Relaxed structures from a DFT study of interstitial O near the interface of SiO2 on Si0.75Ge0.25(110) strained to Si

They can include metastable forms and reference structures, such as a clean host or a free molecule. Learned potentials proposed many of the starting structures, and made any amorphous part.

A periodic cell (Ge24H6O73Si128), relaxed in r2SCAN:
231
Lattice="10.8886 0 0 0 11.5491 0 -0.1192 0.8476 31.2664" pbc="T T T"
Si 1.504 4.082 0.539
Si 1.507 0.33 0.601
Si 7.942 2.167 0.644
Si 1.474 7.903 0.634
Si 2.86 6.028 0.668
Si 7.97 6.08 0.671
Si 2.736 9.888 0.685
Si 2.911 2.208 0.776
Si 6.689 4.138 0.85
Si 6.727 8.05 0.836
Si 8.097 9.948 0.805
Si 6.648 0.221 0.866
Si 0.017 0.328 2.486
Si 9.507 2.224 2.453
Si 0.028 4.14 2.451
Si 9.514 6.048 2.472
Ge 0.033 7.975 2.556
Si 9.559 9.948 2.614
Si 4.028 6.069 2.697
Si 3.994 9.93 2.675
Si 5.357 0.268 2.784
Si 4.055 2.2 2.788
Ge 5.4 4.144 2.81
Ge 5.395 8.02 2.771
Si 1.247 0.31 4.52
Si 8.169 2.231 4.455
Si 1.296 4.194 4.477
Si 8.211 6.082 4.483
Si 6.799 0.327 4.609
Ge 2.62 2.235 4.637
Si 6.868 4.168 4.645
Si 2.673 6.084 4.584
Si 1.31 7.983 4.592
Si 6.834 7.984 4.636
Ge 2.65 9.942 4.613
Ge 8.195 9.941 4.582
Si 9.508 6.139 6.447
Si 5.468 0.313 6.544
Si 10.857 0.301 6.481
Ge 9.473 2.224 6.468
Ge -0.013 4.201 6.476
Si 5.481 4.199 6.537
Si 4.094 6.095 6.469
Si -0.019 8.035 6.525
Si 5.442 8.027 6.52
Si 4.093 9.955 6.53
Ge 4.091 2.263 6.572
Si 9.522 9.945 6.554
Ge 1.359 0.343 8.432
Ge 2.724 6.118 8.424
Ge 8.131 6.127 8.396
Si 1.354 8.068 8.44
Si 6.799 0.338 8.472
Si 2.716 2.291 8.506
Si 8.132 2.26 8.455
Si 1.348 4.173 8.455
Si 6.78 4.17 8.476
Si 6.762 8.076 8.456
Si 2.75 9.951 8.463
Si 8.154 9.972 8.462
Si -0.018 0.367 10.392
Ge 5.424 0.364 10.432
Si 4.014 2.284 10.446
Si 9.496 2.276 10.381
Si 0.002 4.162 10.384
Ge 5.417 4.207 10.438
Ge 9.565 6.139 10.357
Si 4.084 6.169 10.365
Si 0.026 8.106 10.383
Si 5.435 8.073 10.384
Si 4.05 9.957 10.427
Si 9.539 9.998 10.361
Si 1.334 0.355 12.326
Si 8.168 2.328 12.335
Si 1.327 4.188 12.331
Ge 8.156 6.136 12.332
Ge 2.663 6.153 12.261
Si 6.802 8.102 12.277
Ge 8.182 10.024 12.315
Si 6.807 0.411 12.386
Si 2.688 2.276 12.381
Si 6.784 4.199 12.391
Si 1.308 8.117 12.355
Si 2.706 10.002 12.362
Ge 4.124 6.201 14.179
Si 5.468 8.141 14.165
Si 4.084 2.277 14.283
Ge 9.549 2.396 14.301
Si 5.434 4.187 14.319
Si 0.129 4.318 14.348
Si 9.536 6.148 14.267
Si 10.809 8.093 14.267
Si 4.054 10.02 14.305
Si 9.446 9.975 14.332
Ge -0.033 11.915 14.297
Si 5.445 11.928 14.305
Si 1.344 0.503 16.233
Si 1.717 4.419 16.199
Ge 8.078 6.107 16.156
Si 2.958 6.493 16.207
Si 6.617 8.022 16.187
Ge 1.248 8.149 16.238
Si 8.021 9.937 16.225
Si 2.615 10.115 16.214
Si 2.832 2.341 16.255
Ge 8.21 2.283 16.342
Si 6.715 4.167 16.298
Si 6.758 11.891 16.264
Si 4.639 7.737 17.534
Si 0.332 4.321 18.021
Si 9.543 5.973 18.001
Si 9.854 2.388 18.149
Si 9.431 9.992 18.087
Si 4.131 2.183 18.236
Si 10.695 8.014 18.194
Si 3.844 9.927 18.192
Si 5.394 11.703 18.185
Si 0.015 11.835 18.168
Si 5.583 4.054 18.395
Si 4.804 6.159 19.174
O 8.614 5.471 19.28
H 3.167 2.175 19.378
O 1.163 4.477 19.455
O 8.594 10.118 19.497
O 6.306 11.469 19.535
O 9.106 2.781 19.567
O 6.681 3.667 19.57
O 3.048 10.127 19.645
O 0.887 11.596 19.55
O 3.31 6.011 19.804
Si 8.191 4.059 19.964
O 5.858 6.741 20.282
Si 7.356 10.599 20.399
Si 1.996 5.394 20.5
Si 0.274 7.943 20.49
Si 1.76 10.634 20.518
O 1.08 6.623 21.007
O 6.697 9.234 20.986
O 0.971 9.313 21.019
H 9.817 7.885 21.102
Si 6.035 7.831 21.45
O 8.373 4.252 21.523
O 7.904 11.609 21.534
O 2.444 4.502 21.763
O 2.028 11.46 21.878
O 4.595 8.196 22.099
O 3.101 2.092 22.631
O 4.951 3.972 22.581
O 6.896 7.07 22.591
Si 3.354 3.68 22.789
O 6.6 1.978 22.922
Si 7.637 0.744 22.97
Si 8.779 4.606 23.018
Si 2.096 0.934 23.135
O 9.219 6.169 23.18
O 10.008 3.684 23.486
O 9.024 1.222 23.627
O 0.69 1.593 23.612
Si 6.103 3.371 23.575
Si 8.089 7.234 23.664
Si 4.412 8.308 23.7
O 7.402 4.303 23.839
O 8.357 8.846 23.757
O 6.961 11.155 23.872
O 3.122 9.2 24.031
Si 10.19 2.212 24.142
O 2.969 4.042 24.328
O 4.145 6.817 24.289
H 0.314 9.566 24.294
O 5.75 8.951 24.362
O 2.669 11.704 24.437
Si 7.175 9.705 24.511
O 5.376 3.203 25.024
Si 2.355 10.22 25.026
O 0.764 9.922 25.062
O 7.796 6.813 25.203
Si 3.958 3.758 25.591
O 10.051 2.415 25.757
Si 3.645 6.639 25.823
O 2.042 6.856 25.916
O 10.312 7.092 26.128
O 7.568 9.935 26.059
O 9.095 4.816 26.351
O 4.094 5.18 26.367
Si 8.854 6.415 26.365
O 3.331 2.63 26.543
O 2.878 10.032 26.548
O 4.368 7.825 26.639
H 6.607 12.261 26.55
Si 9.467 3.357 26.945
Si 0.815 7.007 26.949
Si 6.74 10.904 27.078
Si 4.057 9.253 27.338
O 5.3 10.251 27.3
O 8.128 2.757 27.641
O 8.24 7 27.73
O 1.402 1.286 27.771
O 0.834 5.752 27.95
O 1.015 8.294 27.892
Si 2.675 2.256 27.957
O 10.515 3.503 28.176
O 7.478 10.926 28.514
O 9.884 12.038 28.542
O 2.194 3.619 28.698
O 9.681 9.44 28.715
Si 0.789 4.416 28.824
O 3.737 1.46 28.886
O 7.376 4.929 28.942
O 3.821 8.844 28.89
Si 0.56 12.121 28.948
Si 7.457 3.331 29
Si 7.452 6.525 29.044
O 5.934 2.816 29.078
O 5.952 7.146 29.095
Si 0.356 9.179 29.052
O 1.12 10.609 29.125
Si 8.953 10.833 29.112
Si 4.808 2.057 29.938
Si 4.782 7.97 29.867
O 8.318 2.9 30.317
O 8.339 6.95 30.341
O 0.691 1.346 30.368
O 0.533 4.786 30.381
O 0.474 8.515 30.52
O 3.823 6.944 30.677
O 8.915 10.93 30.721
O 5.524 0.903 30.811
H 3.565 10.756 30.815
O 4.016 3.067 30.923
O 5.528 9.006 30.856
H 5.609 5.043 30.989

A periodic cell (Ge48H12O147Si256), relaxed in HSE06:
463
Lattice="10.8886 11.5491 0 -10.8886 11.5491 0 -0.1192 0.8476 31.2664" pbc="T T T"
Si 1.514 4.101 0.554
Si -2.924 6.084 0.638
Si -9.389 11.872 0.639
Si 1.498 11.873 0.64
Si 1.514 15.648 0.559
Si 2.867 6.043 0.68
Si 1.467 7.903 0.661
Si -8.161 9.883 0.728
Si 2.727 9.884 0.723
Si -2.958 13.719 0.671
Si 7.935 13.72 0.65
Si -2.924 17.631 0.651
Si 2.861 17.594 0.685
Si 1.462 19.456 0.667
Si -2.823 9.941 0.812
Si 8.069 9.945 0.812
Si -7.99 13.756 0.797
Si 2.904 13.754 0.786
Si 6.683 15.69 0.847
Si -4.181 8.039 0.85
Si 6.712 8.041 0.85
Si -4.258 11.773 0.884
Si 6.631 11.776 0.865
Si -4.207 15.69 0.864
Si -0.001 0.307 2.513
Si -1.393 2.207 2.464
Si 0.015 4.127 2.453
Si -1.398 6.027 2.467
Si 0 11.856 2.515
Si -1.391 13.757 2.477
Si 0.017 15.675 2.463
Si -1.396 17.576 2.478
Ge 0.013 7.953 2.573
Si -1.349 9.928 2.618
Ge 0.012 19.503 2.583
Si -1.351 21.478 2.623
Si 4.028 6.053 2.713
Si -6.904 9.907 2.712
Si 3.987 9.908 2.706
Si 4.023 17.6 2.718
Ge -5.499 7.998 2.801
Ge 5.394 8 2.803
Si -5.549 11.8 2.804
Si 5.342 11.8 2.79
Si -6.844 13.733 2.806
Si 4.047 13.732 2.797
Ge -5.49 15.677 2.834
Ge 5.399 15.678 2.818
Si 1.279 4.166 4.481
Si -2.694 6.047 4.491
Si -9.66 11.821 4.546
Si 1.231 11.82 4.546
Si -2.733 13.746 4.475
Si 8.153 13.746 4.461
Si 1.28 15.714 4.492
Si -2.691 17.596 4.502
Si 2.663 6.051 4.594
Si 1.295 7.945 4.61
Ge -8.252 9.905 4.648
Ge -2.708 9.908 4.598
Ge 2.639 9.904 4.643
Ge 8.182 9.909 4.603
Si -4.107 11.842 4.626
Si 6.781 11.841 4.617
Ge 2.605 13.751 4.648
Si 2.662 17.599 4.606
Si 1.294 19.494 4.621
Si -4.067 7.948 4.674
Si 6.825 7.948 4.678
Ge -8.287 13.752 4.653
Si -4.031 15.682 4.677
Si 6.854 15.683 4.663
Si -0.046 0.244 6.508
Ge -1.432 2.168 6.471
Ge -0.033 4.152 6.478
Si 4.079 6.044 6.486
Si -1.402 6.091 6.456
Si -0.037 7.98 6.54
Si -0.045 11.792 6.508
Ge -1.429 13.718 6.485
Ge -0.028 15.701 6.494
Si -1.398 17.639 6.468
Si 4.076 17.594 6.501
Si -5.462 7.974 6.568
Si 5.43 7.972 6.571
Si -6.81 9.901 6.568
Si -1.384 9.89 6.575
Si 4.08 9.899 6.563
Si -5.435 11.809 6.563
Si 5.453 11.806 6.556
Ge -6.817 13.759 6.592
Ge 4.073 13.757 6.589
Si -5.423 15.696 6.565
Si 5.464 15.696 6.552
Si -0.034 19.53 6.554
Si -1.382 21.439 6.582
Ge -2.777 6.066 8.411
Ge 2.708 6.051 8.442
Ge -2.773 17.612 8.424
Si 1.325 4.108 8.455
Si -4.15 8.011 8.518
Si 1.327 7.997 8.458
Si 6.741 8.008 8.525
Si -8.159 9.876 8.498
Si -2.753 9.902 8.486
Si 2.728 9.87 8.491
Si 8.139 9.898 8.494
Ge -9.55 11.819 8.466
Si -4.105 11.818 8.489
Ge 1.339 11.816 8.465
Si 6.783 11.812 8.483
Si -2.77 13.74 8.471
Si 8.113 13.736 8.454
Si -8.196 13.774 8.526
Si 2.694 13.771 8.525
Si -4.121 15.651 8.504
Si 1.328 15.657 8.476
Si 6.766 15.651 8.486
Ge 2.708 17.602 8.466
Si 1.33 19.549 8.475
Si -1.413 2.182 10.372
Si -0.027 4.081 10.374
Ge -1.352 6.065 10.381
Si 4.071 6.085 10.388
Si 0.007 8.027 10.408
Si -1.386 9.906 10.396
Ge -5.5 11.82 10.437
Si -0.042 11.822 10.429
Ge 5.382 11.803 10.427
Si -1.407 13.739 10.394
Si -0.015 15.633 10.403
Ge 5.401 15.673 10.445
Ge -1.348 17.61 10.395
Si 4.067 17.639 10.42
Si 0.013 19.57 10.43
Si -1.382 21.448 10.408
Si -0.043 23.368 10.43
Si -5.474 7.992 10.467
Si 5.422 7.984 10.477
Si -6.867 9.865 10.465
Si 4.019 9.851 10.457
Si 4 13.748 10.456
Si -6.891 13.755 10.459
Ge -5.478 15.672 10.473
Si 1.299 4.095 12.307
Ge 2.654 6.065 12.283
Si -9.551 11.804 12.349
Si 1.34 11.805 12.345
Si -2.761 13.745 12.323
Si 8.09 13.721 12.275
Si 1.316 15.65 12.342
Ge 2.672 17.616 12.347
Ge -2.777 6.061 12.355
Si -4.159 8.003 12.416
Si 1.297 8.028 12.376
Si 6.742 7.987 12.434
Si -8.187 9.9 12.415
Ge -2.748 9.915 12.36
Si 2.704 9.901 12.409
Ge 8.157 9.896 12.381
Si -4.13 11.847 12.391
Si 6.751 11.817 12.378
Si -8.222 13.738 12.385
Si 2.674 13.735 12.386
Si -4.115 15.643 12.438
Si 6.77 15.642 12.392
Ge -2.757 17.598 12.381
Si 1.302 19.571 12.405
Ge -1.428 2.173 14.198
Si -0.093 4.113 14.188
Ge 4.079 6.073 14.246
Si -1.385 6.069 14.273
Si -0.069 7.998 14.297
Si -1.431 9.879 14.344
Si -5.477 11.83 14.317
Ge 0.017 11.777 14.335
Si 5.426 11.828 14.318
Si -6.839 13.725 14.29
Si 4.063 13.72 14.285
Ge -1.368 13.766 14.255
Si 5.426 15.622 14.315
Si 0.011 15.703 14.286
Si -1.362 17.609 14.304
Ge 4.107 17.622 14.32
Ge 0.011 23.328 14.337
Si -5.459 8.042 14.384
Si 5.423 8.029 14.39
Si -6.861 9.921 14.384
Si 4.044 9.918 14.373
Si -5.475 15.626 14.362
Si -0.033 19.524 14.351
Si -1.406 21.409 14.372
Si 1.328 4.035 16.011
Si 2.513 5.999 15.998
Si 1.485 15.654 16.121
Ge -2.806 6.057 16.184
Si -2.815 9.913 16.246
Si -4.135 11.832 16.244
Si -8.122 13.741 16.235
Si 2.792 13.716 16.24
Si 6.749 15.638 16.245
Ge -2.816 17.6 16.194
Ge 1.253 8.004 16.296
Si 8.074 9.908 16.258
Si 1.394 11.827 16.3
Si 6.769 11.836 16.252
Si -9.526 11.859 16.321
Ge -2.685 13.748 16.281
Ge 8.225 13.754 16.268
Si -4.158 15.639 16.318
Si 2.741 17.595 16.257
Si -4.196 8.021 16.382
Si 6.689 8.017 16.394
Si -8.189 9.923 16.367
Si 2.734 9.902 16.357
Ge 1.292 19.517 16.366
O 3.316 5.692 17.371
Si 0.248 4.239 18.042
Si -1.355 5.943 18.04
Si 0.225 15.748 18.033
Si -1.371 17.459 18.042
Si -1.131 13.843 18.134
Si -1.168 2.358 18.179
Si -0.231 7.984 18.226
Si -1.476 9.982 18.152
Si -5.452 11.803 18.19
Si 0.017 11.784 18.211
Si 5.461 11.802 18.205
Si -6.788 13.743 18.199
Si 4.125 13.734 18.192
Si 5.46 15.656 18.214
Si 4.05 17.535 18.196
Si -1.48 21.534 18.168
Si -0.019 23.37 18.246
Si -0.251 19.516 18.254
Si -5.604 7.952 18.361
Si 5.36 7.986 18.432
Si -6.896 9.979 18.368
Si 4.015 9.975 18.379
Si -5.319 15.567 18.394
Si 4.296 5.939 18.618
O -2.273 5.507 19.341
O -2.297 16.947 19.313
O 1.231 4.445 19.366
H -7.712 13.689 19.369
H 3.199 13.728 19.362
O 8.667 14.315 19.378
O -2.354 10.159 19.539
O -4.473 11.742 19.514
O 6.426 11.738 19.538
O -2.039 14.202 19.454
O 1.066 15.895 19.459
O 8.545 10.164 19.565
O -10.027 11.588 19.615
O 0.88 11.578 19.595
O 6.411 15.647 19.566
O 3.131 17.517 19.558
O -4.342 15.353 19.703
O -4.8 7.695 19.796
O 6.255 7.798 19.825
O -7.758 10.287 19.751
O 3.147 10.286 19.757
Si -2.904 4.133 19.921
O 3.379 5.94 19.959
Si -2.768 15.546 19.977
Si -3.468 10.891 20.444
Si 1.925 16.886 20.414
Si 1.984 5.334 20.499
Si 0.305 7.927 20.5
Si 7.449 10.915 20.475
Si 0.287 19.476 20.524
Si -9.113 10.657 20.574
Si 1.786 10.656 20.569
O 1.052 6.561 20.971
O 1.096 9.257 20.975
O 1.031 18.102 20.983
O 1.087 20.807 20.983
H -1.015 7.946 21.156
H -1.022 19.505 21.2
Si -4.777 8.216 21.321
O -4.229 9.735 21.282
Si 6.198 8.259 21.366
O 6.715 9.788 21.37
O -2.607 4.143 21.482
O -2.824 11.926 21.501
O 8.099 11.969 21.511
O -2.389 15.639 21.512
O 2.497 16.066 21.669
O 2.338 4.416 21.769
O 1.946 11.472 21.944
O -6.254 8.246 22
O 4.707 8.252 22.012
O -8.939 11.468 21.95
O -3.901 7.246 22.296
O -3.829 18.81 22.32
O -7.765 13.616 22.643
O 3.063 13.661 22.585
O 4.942 15.519 22.573
O -5.992 15.55 22.572
Si 3.346 15.241 22.738
Si -7.574 15.211 22.784
Si -2.169 4.624 22.938
O -1.711 6.184 23.005
Si -3.204 12.418 22.991
Si 7.717 12.409 23.019
O -4.295 13.601 22.982
O 6.611 13.573 23.036
Si -2.102 16.169 22.983
O -1.653 17.73 23.05
Si -8.817 12.515 23.173
Si 2.065 12.53 23.157
O -0.931 3.745 23.459
Si -2.787 7.301 23.489
Si -2.737 18.839 23.53
O 0.708 1.713 23.627
Si -6.437 8.356 23.605
Si 4.5 8.358 23.615
Si -4.819 15.005 23.567
Si 6.079 14.979 23.604
O -0.896 15.309 23.596
O -2.475 8.894 23.659
O 0.687 13.223 23.656
O -3.536 15.978 23.736
O -2.413 20.427 23.726
O -3.533 4.406 23.802
O -3.879 11.195 23.77
O 7.063 11.174 23.791
O -1.878 12.869 23.765
O 9.043 12.852 23.793
O -7.681 9.29 23.98
O 3.267 9.313 23.975
Si -0.669 2.32 24.183
O 4.139 6.891 24.218
O -5.065 8.948 24.241
Si -0.682 13.835 24.226
O 4.123 18.434 24.217
O 2.929 4.038 24.317
O 5.875 8.93 24.268
O 2.937 15.614 24.268
Si -3.663 9.746 24.401
Si 7.273 9.733 24.439
O -8.254 11.759 24.489
O 2.683 11.786 24.459
H 0.431 9.17 24.812
O 0.827 10.04 24.811
H 0.377 20.698 24.838
O 0.779 21.566 24.857
Si -8.517 10.242 24.986
Si 2.417 10.271 24.964
O 5.342 14.842 25.048
O -5.519 14.866 25.03
O -3.04 6.873 25.052
O -3.035 18.387 25.075
Si -6.963 15.363 25.58
Si 3.895 15.364 25.558
O -0.746 2.565 25.79
Si 3.629 6.718 25.75
O -0.776 14.029 25.84
Si 3.622 18.264 25.751
O 2.026 6.978 25.86
O 2.022 18.528 25.872
O -3.301 9.965 25.957
O 7.614 9.967 25.998
O -0.579 7.154 26.136
O -0.579 18.674 26.144
O -1.821 4.896 26.34
O 4.025 5.256 26.314
Si -2.066 6.491 26.291
O 4.008 16.797 26.306
Si -2.059 18.002 26.311
O -1.816 16.406 26.356
O -8.014 10.006 26.512
O 2.894 10.033 26.499
H -4.239 12.286 26.493
H 6.658 12.29 26.497
O 3.258 14.253 26.524
O -6.492 7.851 26.583
O 4.393 7.861 26.583
O -7.558 14.241 26.559
Si 0.826 7.048 26.939
Si -1.411 3.461 26.961
Si -4.121 10.917 26.994
Si 6.778 10.928 27.013
Si -1.419 14.97 26.988
Si 0.823 18.582 26.952
O -5.573 10.284 27.205
O 5.328 10.287 27.214
Si -6.801 9.273 27.289
Si 4.093 9.285 27.288
O -2.742 7.05 27.644
O 8.153 14.365 27.644
O -2.751 14.346 27.673
O -2.726 18.571 27.662
O -9.483 12.867 27.811
O 1.4 12.859 27.818
O 0.917 5.781 27.906
O 1.011 8.325 27.895
O 0.915 17.308 27.908
O 0.997 19.854 27.914
Si -8.208 13.84 27.968
Si 2.668 13.84 27.956
O -0.39 3.618 28.207
O -0.394 15.144 28.229
O -3.389 10.906 28.432
O 7.498 10.934 28.457
O -1.001 12.041 28.572
O 9.894 12.05 28.571
O 2.195 3.642 28.719
O -1.196 9.447 28.733
O 2.191 15.18 28.732
O -1.203 21.006 28.735
Si 0.818 4.479 28.828
O -7.022 8.878 28.846
O 3.869 8.887 28.844
O 3.775 13.057 28.839
Si 0.813 16.014 28.84
O -3.489 4.966 28.937
O -7.134 13.044 28.879
Si -3.453 6.563 29.002
Si -10.321 12.133 28.976
Si 0.559 12.13 28.983
Si -3.429 14.91 29.031
Si 7.475 14.92 29.008
O -3.51 16.505 28.957
Si -3.454 18.101 29.017
O -4.961 7.147 29.093
Si 0.366 9.195 29.072
O 1.126 10.622 29.15
Si -1.947 10.832 29.101
Si 8.947 10.847 29.11
O -4.948 14.396 29.117
O 5.953 14.41 29.101
O -4.956 18.703 29.093
Si 0.357 20.746 29.077
O 1.127 22.17 29.137
Si -6.117 7.989 29.856
Si 4.773 7.994 29.854
Si 4.817 13.632 29.928
Si -6.08 13.624 29.953
O -2.57 6.994 30.304
O -2.576 14.478 30.349
O 8.322 14.482 30.329
O -2.57 18.53 30.317
O 0.573 4.869 30.377
O -10.198 12.881 30.407
O 0.678 12.881 30.413
O 0.568 16.416 30.386
O 0.492 8.521 30.531
O 0.478 20.085 30.542
O 3.786 6.99 30.656
O -2.051 10.924 30.704
O 8.857 10.934 30.714
O 3.785 18.538 30.665
O -5.37 12.467 30.822
O 5.525 12.472 30.798
O -5.372 9 30.868
O 5.516 9.001 30.872
H -7.329 10.747 30.861
H 3.559 10.755 30.856
O -6.889 14.611 30.944
O 3.999 14.605 30.926
H -5.301 16.579 31.016
H 5.59 16.577 30.998
